Calculated properties

formula; case; method; remark; result
glassy phosphosilicate network of composition Si32P4O74 with 0.125 P atoms per Si; reaction P-O + H2O → P-OH + H-O of one molecule with one P-O bond, P–O scission at a site chosen as representative, 1.57 Å bond, target P bound to 4 O, leaving-group O shared by 1 P and 1 Si with a bridging angle of 132°; rev-vdW-DF2 on r²SCAN+rVV10 geometries; "barely checked against measurements; the glass is a bond-switching model; probably about 0.2 eV too low, to judge by coupled cluster on molecules; the highest of 2 saddles; the H passes by way of another atom; a higher saddle may lie on the way"; "transition-state energy (relative to the free gas and the empty glass) 1.52 eV; activation barrier (from the molecule's lowest state beside the bond) 2.05 eV"
amorphous Ta2O5 with 4.7 OH per nm²; "reaction [C2H3O2]* + HfCl4 → Cl* + [C2H3O2]HfCl3* at a full inhibitor layer of acetic acid (bound by AcOH + OH* → C2H3O2* + H2O; 3.9 per nm²), less one molecule per cell,, 1.27 nm² cell"; ωB97M-V//r²SCAN+rVV10; "not checked against measurements; from a constrained structure, not a true saddle; one patch of a glass that a learned potential made; the slab has a lower form"; "transition-state energy (relative to the separated reactants) -2.01 eV; activation barrier (from the adsorbed state) 0.23 eV"
pristine Ru(0001); "reaction RuCp2 → C10H9Ru* + H* (by C-H scission; RuCp2 = bis(cyclopentadienyl)ruthenium) at a full inhibitor layer of butanethiol (bound by BuSH → C4H9S* + ½ H2; 5.7 per nm²), 1.57 nm² surface unit cell"; optB88-vdW//r²SCAN+rVV10; "not checked against measurements; from a constrained structure, not a true saddle"; "transition-state energy (relative to the separated reactants) 5.77 eV; activation barrier (from the adsorbed state) 6.52 eV; shift of the transition-state energy by the inhibitor (inhibited less uninhibited surface, each at its best site) 7.32 eV"
amorphous Al2O3 with 7.2 OH per nm²; "reaction [C2H3O2]* + WCl5 → Cl* + [C2H3O2]WCl4* at a full inhibitor layer of acetic acid (bound by AcOH + OH* → C2H3O2* + H2O; 5.4 per nm²), less one molecule per cell,, 1.11 nm² cell"; r²SCAN+rVV10; "not checked against measurements; from a constrained structure, not a true saddle; one patch of a glass that a learned potential made; the reference layer relaxed to a lower form; the slab has a lower form"; "transition-state energy (relative to the separated reactants) 0.19 eV; activation barrier (from the adsorbed state) 1.82 eV"
a-HfO2 slab with 6.7 surface OH per nm²; "reaction O-H* + HfCp(NMe2)3 → O-Hf(C5H5)(NMe2)2* + HNMe2 (HfCp(NMe2)3 = (cyclopentadienyl)tris(dimethylamido)hafnium) at a full inhibitor layer of butylamine (bound by BuNH2 + OH* → C4H10N* + H2O; 4.2 per nm²), less one molecule per cell,, 1.19 nm² surface unit cell"; rev-vdW-DF2//r²SCAN+rVV10; "not checked against measurements; a surface atom is drawn up, over an unknown barrier; one patch of a glass that a learned potential made; the top may be a constrained point on the way into the layer"; "transition-state energy (relative to the separated reactants) 0.70 eV; shift of the transition-state energy by the inhibitor (inhibited less uninhibited surface, each at its best site) 2.11 eV"
pristine W(110); "reaction [C5H4N]* + Mo(CO)6 → [C5H4N]Mo(CO)5* + CO at a full inhibitor layer of pyridine (bound by pyridine → C5H4N* + ½ H2; 4.7 per nm²), less one molecule per cell,, 1.48 nm² surface unit cell"; optB88-vdW//r²SCAN+rVV10; "not checked against measurements; from a constrained structure, not a true saddle; other bonds change too; the top may be a constrained point on the way into the layer"; transition-state energy (relative to the separated reactants) 0.86 eV
pristine Co(0001); "reaction Ru(EtCp)2 → Ru(EtCp)* + EtCp* (Ru(EtCp)2 = bis(ethylcyclopentadienyl)ruthenium) at a full inhibitor layer of 3-hexyne (bound by hexyne → C6H9* + ½ H2; 3.4 per nm²), less one molecule per cell,, 1.47 nm² surface unit cell"; rev-vdW-DF2//r²SCAN+rVV10; "not checked against measurements; from a constrained structure, not a true saddle"; "transition-state energy (relative to the separated reactants) 2.20 eV; activation barrier (from the adsorbed state) 2.92 eV; shift of the transition-state energy by the inhibitor (inhibited less uninhibited surface, each at its best site) 2.59 eV"
methylated amorphous SiO2 with 2.8 Si-CH3/nm² and 1.4 OH/nm² (model of SiOCH); "reaction [C4H12NSi]* + Ru(PhEt)(Et-chd) → [C4H12NSi]Ru(PhEt)* + Et-chd (Ru(PhEt)(Et-chd) = (1-ethyl-1,4-cyclohexadiene)(ethylbenzene)ruthenium) at a full inhibitor layer of bis(dimethylamino)dimethylsilane (bound by SiMe2(NMe2)2 + H* → SiC4H12N* + C2H7N; 0.7 per nm²), 1.45 nm² surface unit cell"; optB88-vdW//r²SCAN+rVV10; "not checked against measurements; from a constrained structure, not a true saddle; one patch of a glass that a learned potential made; the slab may have a lower form"; "transition-state energy (relative to the separated reactants) 1.85 eV; activation barrier (from the adsorbed state) 2.83 eV"
pristine Cu(111); "reaction HfCp(NMe2)3 → C11H22HfN3* + H* (by C-H scission; HfCp(NMe2)3 = (cyclopentadienyl)tris(dimethylamido)hafnium) at a full inhibitor layer of methanesulfonic acid (bound by MeSO3H → CH3SO3* + ½ H2; 5.4 per nm²), 1.48 nm² surface unit cell"; optB88-vdW//r²SCAN+rVV10; "not checked against measurements; a spectator ligand has slipped on or left its metal; an unconfirmed saddle; the inhibitors move aside, over an unknown barrier; the reference layer relaxed to a lower form"; "transition-state energy (relative to the separated reactants) 0.93 eV; activation barrier (from the adsorbed state) 1.87 eV; shift of the transition-state energy by the inhibitor (inhibited less uninhibited surface, each at its best site) 1.47 eV"
hydrogen-free a-SiOC containing 9 at.% carbon (Si42C10O64 cell); reaction Si-O + NH3 → Si-NH2 + H-O of one molecule with one Si-O bond, mean from a sample of 3 typical bonds; PBE0-D3(BJ) on r²SCAN+rVV10 geometries; "barely checked against measurements; the glass is a bond-switching model; probably about 0.2 eV too low, to judge by coupled cluster on molecules; at some sites the attacked bond doesn't fully break"; transition-state energy (relative to the free gas and the empty glass) 1.50 eV
amorphous Si3N4 with 4.3 NH2 and 4.3 NH per nm²; "reaction [C2H3O2]* + Ru(EtCp)2 → EtCp* + [C2H3O2]Ru(EtCp) (Ru(EtCp)2 = bis(ethylcyclopentadienyl)ruthenium) at a full inhibitor layer of acetic acid (bound by AcOH + NH2* → C2H3O2* + NH3; 4.3 per nm²), 1.16 nm² cell"; ωB97M-V//r²SCAN+rVV10; "not checked against measurements; from a constrained structure, not a true saddle; its edge-sharing tetrahedra may be unusually reactive; one patch of a glass that a learned potential made; the slab has a lower form"; "transition-state energy (relative to the separated reactants) 5.03 eV; activation barrier (from the adsorbed state) 6.03 eV"
OSG network (SiCOH) of composition Si27C18O45H54 with 1.5 silicon atoms per CH3 group; reaction Si-CH3 + CH3OH → Si-OCH3 + CH4 of one molecule with one Si-CH3 bond, scission of a representative 1.83 Å bond, with 3 O and 1 C around the attacked silicon and 3 H and 1 Si around the leaving carbon, whose other bonds lie 109°, 111° and 112° from it; r²SCAN on r²SCAN+rVV10 geometries; "barely checked against measurements; the glass is a bond-switching model; probably about 0.2 eV too low, to judge by coupled cluster on molecules"; "transition-state energy (relative to the free gas and the empty glass) 2.05 eV; activation barrier (from the molecule's lowest state beside the bond) 2.20 eV"
bare Mo(110); "reaction MoCl5 → MoCl4* + Cl* at a full inhibitor layer of 3-hexyne (bound by hexyne → C6H9* + ½ H2; 3.3 per nm²), 1.54 nm² cell"; rev-vdW-DF2//r²SCAN+rVV10; "not checked against measurements; the top may be a constrained point on the way into the layer"; transition-state energy (relative to the separated reactants) -0.73 eV
wurtzite-structure (B4) CoO(0001) with 5.7 bridging OH per nm², standing in for the native oxide of cobalt; "reaction HfCl4 → HfCl3* + Cl* at a full inhibitor layer of acetic acid (bound by AcOH + OH* → C2H3O2* + H2O; 5.7 per nm²), 1.40 nm² surface unit cell"; HSE06-D3(BJ)//r²SCAN+rVV10; "not checked against measurements; an unconfirmed saddle"; "transition-state energy (relative to the separated reactants) 0.56 eV; activation barrier (from the adsorbed state) 1.12 eV; shift of the transition-state energy by the inhibitor (inhibited less uninhibited surface, each at its best site) 3.53 eV"
dimerized Si(100)-(2×1) surface saturated with one H atom per dimer atom; reaction MoOCl4 → MoOCl3* + Cl* (opening one of the surface's Si-Si bonds), 1.18 nm² surface unit cell; optB88-vdW//r²SCAN+rVV10; "r2SCAN+rVV10 missed its lab check on barriers; a higher saddle may lie on the way; a spin crossing wasn't calculated; from a constrained structure, not a true saddle; its electronic state is in doubt; the path was followed in a higher electronic state"; transition-state energy (relative to the separated reactants) -1.34 eV
OH-terminated disordered RuO2 layer on Ru(0001) at 3.8 OH/nm², modelling native ruthenium oxide; "reaction O-[C4H12NSi]* + MoCl5 → O-MoCl4* + [C4H12NSi]Cl at a full inhibitor layer of bis(dimethylamino)dimethylsilane (bound by SiMe2(NMe2)2 + H* → SiC4H12N* + C2H7N; 1.9 per nm²), 1.57 nm² surface unit cell"; rev-vdW-DF2//r²SCAN+rVV10; "not checked against measurements; a structure isn't fully relaxed; from a constrained structure, not a true saddle; its electronic state is in doubt; one patch of a glass that a learned potential made; the true top may be higher"; transition-state energy (relative to the separated reactants) 1.82 eV
clean TiN(100); "reaction [C2F3O2]* + Ru(EtCp)2 → EtCp* + [C2F3O2]Ru(EtCp)* (Ru(EtCp)2 = bis(ethylcyclopentadienyl)ruthenium) at a full inhibitor layer of CF3COOH (bound by CF3COOH → C2O2F3* + ½ H2; 5.6 per nm²), 1.78 nm² surface unit cell"; r²SCAN+rVV10; "not checked against measurements; from a constrained structure, not a true saddle"; "transition-state energy (relative to the separated reactants) 6.75 eV; activation barrier (from the adsorbed state) 7.49 eV"